PdHf2 (#139), +1% biaxial strain in the (001) plane, other dimensions held | PBEsol | D(E) averaged from about 0.2 eV below to about 0.2 eV above EF: 0.600 states/eV per atom | average Fermi velocity: 4.823 10⁵ m/s | free-carrier plasma energy averaged over all directions: 4.669 eV | free-carrier plasma energy in the ab plane: 4.729 eV | intraband plasma energy for polarisation parallel to the c axis: 4.546 eV | ⟨ρλ⟩ (orientational average): 12.32 10⁻¹⁶ Ω m²
Ba2N (#166), +1.2% biaxial strain in the (0001) plane | PBE | D(E) averaged from about 0.2 eV below to about 0.2 eV above EF: 0.600 states/eV per atom | average Fermi velocity: 2.831 10⁵ m/s